Within rev-vdW-DF2, KSnAs (P63mc) is found to have a heat of formation of -0.42 eV per atom.